First-principles data

[DFT-r2SCAN] Ba2LaPdO6 (Fm-3m): volume per atom = 15.7 Å³ per atom
[HSE06+D3(BJ)] Zr₃Ti₃Te₄ (Amm2), -1% uniaxial strain along [100]: volume per atom = 21.4 Å³ per atom
[LMBJ] KAuCdS₂ (P2/c): harmonic mean of the directional hole effective masses = 1.248 m₀
[MACE-MPA-0 (machine-learned potential)] RhPt₅ (Cmmm), +1.5% biaxial strain in the (010) plane: elastic strain energy = 4.087 meV/atom, direction-averaged in-plane stress σ_ip (positive for tension) = 2.683 GPa
[DFT-r2SCAN] In₅Al₃P₅As₃ (P3m1) (remark: without LO-TO splitting): maximum zone-center phonon frequency (no LO-TO splitting) = 437 1/cm
[DFT-r2SCAN] SrZrPbO₅ (P-1), on the lattice of CaZrPbO5 (remark: without LO-TO splitting): maximum zone-center phonon frequency (no LO-TO splitting) = 756 1/cm
[PET-OMAD-S (machine-learned potential)] TlK₂InCl₄ (P2/m): formation energy = -1.42 eV atom⁻¹
[EAM (force field)] Fe₃PtNi₂ (Cmmm): volume per atom = 11.5 Å³ per atom